Simulation summary

crystal & case & method & remark & energy change on moving the solute from its most stable site in bulk Cu to this site (negative if bound) [eV] \\
\hline
fcc Cu asymmetric Σ75 grain boundary (3 $\bar{4}$ 0)/(2 $\bar{1}$1 10) (52.2°) with interstitial F & site ranked 21 of 62 from the most stable by a learned potential, 1.04 solute atoms per nm² & RPBE & not checked against measurements; the solute changed the boundary's structure; may depend on the cell's size & -0.55 \\